{"formula": "strontium lanthanum aluminum oxide (Sr₃LaAl₃O₉)", "sg": "R3c", "xc": "HSE06 hybrid DFT", "volume [Å³ per atom]": 15.8}
{"formula": "YAg3OBr4", "sg": "P4/nmm", "xc": "r2SCAN meta-GGA", "volume [Å³ per atom]": 23.1}
{"formula": "cubic perovskite BaNbO₃", "sg": "Pm3̄m", "case": "spin-orbit: if heavy", "xc": "anisotropic Eliashberg theory in r2SCAN", "superconducting temperature by anisotropic Eliashberg theory in r2SCAN, with any correction for spin-orbit coupling [K]": 0.0}
{"formula": "lithium titanium nitride (LiTi₄N₅)", "sg": "I4/m", "xc": "DFT (PBEsol)", "magnetic moment [μB per atom]": 0.00}
{"formula": "BaSrAuSb", "sg": "P4/nmm", "case": "(201) surface", "xc": "r2SCAN meta-GGA", "surface energy [J/m²]": 0.51}
{"formula": "Li4CuAgSb2", "sg": "P-4m2", "xc": "r2SCAN+rVV10", "density [g/cm³]": 5.53, "energy above competing phases [meV/atom]": 22, "cohesive energy [eV/atom]": 2.90}
{"formula": "copper scandium telluride (CuSc₂Te₄)", "sg": "Fd3̄m", "case": "(311) slab", "xc": "r2SCAN meta-GGA", "surface energy [J/m²]": 0.50}
{"formula": "Cr3Si4", "sg": "I4/mmm", "xc": "r2SCAN meta-GGA", "resistivity at 300 K of a square wire 8 nm wide in r2SCAN, with any correction for spin-orbit coupling [μΩ cm]": 46.4, "Drude lifetime of the electrons at 300 K in r2SCAN, with any correction for spin-orbit coupling [fs]": 28.9, "phonon-limited resistivity at 77 K by Ziman's formula in r2SCAN, with any correction for spin-orbit coupling [μΩ cm]": 1.83, "plasma energy in r2SCAN, with any correction for spin-orbit coupling [eV]": 2.33, "rise of the phonon-limited resistivity with temperature at 300 K in r2SCAN, with any correction for spin-orbit coupling [% per K]": 0.440, "ratio of the highest to the lowest resistivity by direction": 2.69}
{"formula": "HfB₂O₅", "sg": "P2₁/c", "case": "(010) slab", "xc": "r2SCAN meta-GGA", "surface energy [J/m²]": 1.26}
{"formula": "AlAsO₄", "sg": "Cmmm", "case": "temperature: 300, grain: 20", "xc": "Boltzmann equation in PET-MAD, on a structure that the potential relaxed and DFT didn't", "mean lattice thermal conductivity in grains of 20 nm at 300 K by the Boltzmann equation in a learned potential [W/(m K)]": 13.98}
{"formula": "indium gallium selenide (InGaSe₂)", "sg": "P6₃mc", "xc": "HSE06+D3", "theoretical band gap [eV]": 1.29}
{"formula": "iron titanium germanide (Fe₂TiGe)", "sg": "Fm3̄m", "case": "temperature: 300", "xc": "Boltzmann equation in PET-MAD, on a structure that the potential relaxed and DFT didn't", "mean lattice thermal conductivity at 300 K by the Boltzmann equation in a learned potential [W/(m K)]": 53.36, "lattice thermal conductivity in its best direction at 300 K by the Boltzmann equation in a learned potential [W/(m K)]": 53.36, "lattice thermal conductivity in its worst direction at 300 K by the Boltzmann equation in a learned potential [W/(m K)]": 53.36, "ratio of the best direction's lattice thermal conductivity to the worst's at 300 K by the Boltzmann equation in a learned potential": 1.00, "mean lattice thermal conductivity with one isotope of each element at 300 K by the Boltzmann equation in a learned potential [W/(m K)]": 69.52, "mean width of the phonons, as a share of their frequency, at 300 K by the Boltzmann equation in a learned potential [%]": 0.16}